[r2SCAN] tetragonal TiPt8 intermetallic (No. 139), germanium dissolved at low concentration (remark: it replaces Ti): E_sol at the solubility limit = 0.44 eV, volume change ΔV = 0.4 Å³ per solute atom
[r2SCAN with HSE06 band edges] TiSn7O16 (Immm), Sn vacancy, site 4i at 0 0 0.25: number of unpaired spins in charge state -4 = 0.00
[r2SCAN+U] monoclinic iron vanadium oxide FeV3O8 (No. 8), (010) surface, terminated by FeV3O8 over FeV3O8, from the bulk band edges: CBM depth below vacuum = 4.78 eV
[r2SCAN] orthorhombic PrCoGa intermetallic (No. 62), (101) surface, terminated by Pr over Ga: outward shift δz of outer Pr atoms with respect to mid-slab = -0.06 Å
[r2SCAN] Z phase (CrNbN), (111) surface, terminated by NbN over Cr: local moment on the chromium atoms nearest the surface = 2.21 μB
[HSE06] alpha-Al2O3 (R-3c), Mg on Al's site next to a vacancy of O: spin magnetic moment in the +1 charge state = 0 μB, spin magnetic moment in the 0 charge state = 1 μB, spin magnetic moment in the -1 charge state = 0 μB
[r2SCAN+rVV10 with HSE06 band edges] hexagonal gallium sulfide GaS (No. 187), Br_S defect, 2i site, fractional coordinates 2/3, 1/3, 0.15, growth regime where this defect forms most readily: formation energy (E_F = E_g/2) = 1.06 eV
[HSE06] trigonal dysprosium oxide Dy2O3 (No. 164), V_O defect, Wyckoff site 1a, x = 0, y = 0, z = 0 (remark: further charges may be stable; 4f levels left out): charge-state transition level (+2/0) referenced to the VBM = 4.29 eV, charge-state transition level (+2/0) under the CBM = 1.46 eV
[r2SCAN with HSE06 band edges] triclinic lithium niobium oxide Li6Nb2O7 (No. 2), V_Li defect, most favourable growth environment for this defect, position 2i, (x, y, z) = (0.26, 0.12, 0.15) (remark: further charges may be stable; By its imaginary polar vibration the perfect crystal would distort at 0 K, and these numbers are for the undistorted form): formation energy (E_F = E_g/2) = 0.61 eV
[r2SCAN] monoclinic silver nickel oxide Ag2NiO2 (No. 12), (001) surface, terminated by Ag over O: outward shift δz of outer Ag atoms with respect to mid-slab = 0.03 Å
[r2SCAN] tetragonal CuAl3P2Se2 (No. 115), (114) surface, terminated by CuAl3P2Se2 over CuAl3P2Se2: surface formation energy = 0.75 J/m²
[r2SCAN] bulk 2H-WSe2, fluorine hopping between interstitial positions, q=-1 (remark: r2SCAN's barrier changed by -0.10 eV from the smaller supercell to the larger, so it may not be converged in the cell's size; this method missed its lab check): diffusion barrier in the (0 0 1) plane = 1.36 eV
[r2SCAN] tetragonal CaMg3SiN4 (No. 88), (101) surface, terminated by Mg over Mg (out of MgN), MgN, N (out of MgN) and CaMg, from the bulk band edges: ionisation energy = 3.39 eV
[r2SCAN] orthorhombic lanthanum nickel rhodium germanide La2NiRhGe4 (No. 38), (001) surface, terminated by half a plane of Ge over La: work function Φ = 3.75 eV
[r2SCAN] titanite-type CaAlTaO5, V_Al^{×} defect, μ_Al at the Al-rich limit: defect formation energy = 11.47 eV
[HSE06] baddeleyite-type HfO2, (S_O–N_i) defect complex (remark: S_O–N_i(+8) may not be converged; S_O–N_i can rearrange into a lower defect; a level of S_O–N_i may be missing; shallow levels aren't counted): highest stable charge state q_max = 8 e